formula & theory & remark & activation barrier from the adsorbed reactant [eV] \\
\hline
reaction Ru(CH3C(CH)C(CH2)CH3)(CO)3* → Ru(CO)3* + CH3C(CH)C(CH2)CH3* on Ru/Si-terminated CsCl-type RuSi(110) & r²SCAN+rVV10//rev-vdW-DF2 & the same calculation in rev-vdW-DF2 missed its lab check; the barrier may be too low, as DFT didn't follow the whole path & 0.51 \\
CH$_3$N(C)CH$_2$CH$_2$NC* → CH$_3$N(C)CH$_2$CHNC* + H* on Al/Co-terminated CoAl(110) & RPBE//rev-vdW-DF2 & - & 1.56 \\